Calculated properties

Formula; Space group; Method; Remark; Energy of mixing from Nb8Pd and V8Pd in the I4/mmm structure [meV/atom]
Nb₅V₃Pd; Imm2; WC; doubtful: it includes the strain energy of another functional's geometry; 39.21